Computed values

With HSE06-D3(BJ)//r²SCAN+rVV10, we obtain for the etch step (*Si)2(*SiF)SiF + HF(g) → (*Si)(*SiF)SiF2 + *SiH (HF breaking the Si-Si back bond; biaxially strained by +2%) on dimerized Si(100)-(2×1) with one terminal Si-F bond per dimer atom (1.23 nm² cell) (remark: its k-points omit Γ, so the gap may be too wide) a calculated E_gap (thin slab, incl. surface states, before reaction) of 1.84 eV, a vacuum-aligned HOMO level of the starting slab of -7.25 eV, a slab conduction band minimum (CBM) including surface states, relative to vacuum, before reaction of -5.41 eV, a calculated thin-slab band gap including surface states at the transition state of 1.75 eV and a calculated bandgap of the thin slab with surface states in the adsorbed-product configuration of 1.97 eV.
Calculations on the etch step (*N)2SiF2 + COF2(g) → (*N)SiF3 + *N(COF) (COF2 breaking the Si-N back bond; once the site has reacted with 1 HF) on a-Si3N4 slab carrying 4.3 F and 4.3 NH per nm² of surface (at the Si that starts bonded to F at 1.58, F at 1.58, N at 1.72 and N at 1.74 Å, whose 1.72 Å bond breaks, 1.16 nm² cell) with r²SCAN+rVV10 (remark: its edge-sharing tetrahedra may be unusually reactive; one patch of a glass that a learned potential made; one site of one small amorphous model; the surface is metastable, as it has a lower form) yield a calculated bandgap of the thin slab with surface states in the adsorbed-product configuration of 4.21 eV.